Computed values

HSE06 gives a neutral vacancy on the Ba sublattice (VBa) in Ba2SnTe3 (P-3m1) (supercell size: 24 atoms) (remark: doubtful: the cell, or its vacuum, may be too small for this result) a computed largest energy gap near the Fermi level of 0.727 eV and a computed energy gap between occupied and unoccupied states of 0.594 eV.
r2SCAN0 predicts that K incorporated on the Cs sublattice (KCs) in CsYMnBr6 (P312) (substituted fraction x = 1/6) has a computed largest energy gap near the Fermi level of 5.966 eV, a computed energy gap between occupied and unoccupied states of 5.966 eV, a total spin moment per cell of 30 Bohr magnetons and a maximum atom-resolved spin moment of 4.610 Bohr magnetons.